DFT results

orthorhombic CdZnSnO<sub>4</sub> [Pmma] was studied in r2SCAN+rVV10 (remark: doubtful: it includes the strain energy of another functional's geometry), where its formation energy from the elements equals -1.7 eV atom⁻¹.

Within DFT (PBE), tetragonal Mg<sub>6</sub>Zn<sub>2</sub>AlN [P4/mmm] is found to have a formation energy from the elements of 0.2 eV atom⁻¹.

Within DFT (PBEsol), trigonal BaSr<sub>2</sub>O<sub>3</sub> [P-3m1] (ordered, space group P3m1, 17% unlike pairs) is found to have a formation energy from the elements of -2.8 eV atom⁻¹.

monoclinic RbCuH<sub>2</sub>O<sub>2</sub> [C2] was studied in PBEsol+D3 (remark: doubtful: it includes the strain energy of another functional's geometry), where its formation energy from the elements equals -1.0 eV atom⁻¹.

rhombohedral ordered Ga<sub>0.6</sub>Al<sub>0.4</sub>Sb<sub>0.6</sub>As<sub>0.4</sub> [R3m] was studied in AM05, where its formation energy from the elements equals -0.2 eV atom⁻¹.

Within rev-vdW-DF2, HfMoPb2S4 [P-6m2] is found to have a formation energy from the elements of -0.9 eV atom⁻¹.

cubic VCoSi [F-43m] was studied in DFT (PBE), where its formation energy from the elements equals -0.5 eV atom⁻¹.

Within DFT (r2SCAN), rhombohedral ordered Ba<sub>0.5</sub>Ca<sub>0.5</sub>F<sub>2</sub> [R-3m] (remark: doubtful: it includes the strain energy of another functional's geometry) is found to have a formation energy from the elements of -4.1 eV atom⁻¹.

Within DFT (PBEsol), tetragonal ErS<sub>2</sub> [P4/nmm] is found to have a formation energy from the elements of -1.7 eV atom⁻¹.

trigonal As<sub>3</sub>Ga<sub>3</sub>N<sub>4</sub>Sb<sub>2</sub> [P3m1] was studied in rVV10, where its formation energy from the elements equals 0.1 eV atom⁻¹.

Within DFT (PBE), TiFe3 [P4/mmm] (remark: doubtful) is found to have a formation energy from the elements of -0.2 eV atom⁻¹.

Within DFT (PBE), tetragonal WVO<sub>4</sub> [I-4m2] (initially of Imm2 symmetry) is found to have a formation energy from the elements of -2.1 eV atom⁻¹.

Within optB88-vdW, CdSc2S4 [Fd-3m] is found to have a formation energy from the elements of -1.9 eV atom⁻¹.

orthorhombic ordered Ta<sub>0.2</sub>Nb<sub>0.8</sub>N [Amm2] was studied in MACE-MPA-0 (machine-learned potential), where its formation energy from the elements equals -1.1 eV atom⁻¹.

tetragonal CoFe<sub>2</sub>Ni [P4mm] was studied in DFT (PBEsol) (remark: doubtful: it includes the strain energy of another functional's geometry), where its formation energy from the elements equals 0.0 eV atom⁻¹.

Within DFT (LDA), orthorhombic AlB<sub>5</sub>N<sub>4</sub>P<sub>2</sub> [Amm2] (remark: doubtful: it includes the strain energy of another functional's geometry) is found to have a formation energy from the elements of -0.3 eV atom⁻¹.